| compound | case | method | remark | result |
|---|---|---|---|---|
| gas-phase abstraction Mo((CH3)3CN)2(N(CH3)2)2 + H → Mo(CH3C(CH2)(CH3)N)((CH3)3CN)(N(CH3)2)2 + H2 | - | ωB97X-D3(BJ) | a species has a lower, rearranged form | ΔS of reaction at 1 bar and 298 K 30.0 J/(mol K); ΔZPE_rxn -12.0 kJ mol⁻¹ |
| β-trisilicon tetranitride | carbon–boron complex (C_Si–B_Si), charge 0, C1 symmetry, local vibrational mode: the 5th highest of 5, in a phonon gap | r²SCAN | its lab check passed, but had no case like this; may lie within the host's longitudinal optical band | harmonic frequency 754 cm⁻¹; harmonic LVM frequency for ¹⁰B instead of ¹¹B at the defect B site 764 cm⁻¹ |